## beta-Si$_{3}$N$_{4}$, As dopant on a Si site, spin-polarized, total moment 0 μB at charge state +1 and 1 μB at charge state 0
r²SCAN results
remark: one charge is never the lowest (negative U); such values missed their lab check
relaxation energy in charge state +1, from the equilibrium geometry of charge state 0: 1.53 eV
mean number of phonons emitted (Huang–Rhys factor) on relaxing in charge state +1 from the charge 0 geometry: 25
effective phonon energy ħΩ in charge state +1, along the +1/0 configuration coordinate: 56 meV
relaxation energy in charge state 0, from the equilibrium geometry of charge state +1: 1.36 eV
mean number of phonons emitted (Huang–Rhys factor) on relaxing in charge state 0 from the charge +1 geometry: 24
effective phonon energy ħΩ in charge state 0, along the +1/0 configuration coordinate: 51 meV